Task: estimate the PBEsol ΔSCF on r²SCAN+rVV10 geometries result for a surface Ni atom (bonded to 6 Al and 4 Ni, and to Mo of the adsorbate; 0.3 Å below the adsorbate-free surface's top heavy atom) beside intact adsorbed MoCl5 on bare, unpassivated (110) NiAl (θ = 1.08 nm⁻²) (remark: its lab check passed, but had no case like this; may be in another magnetic state).
Answer: Ni 2p3/2 BE (vs. EF, one-point calibration to experiment) 852.49 eV and ΔEB(Ni 2p3/2) relative to the substrate line -0.38 eV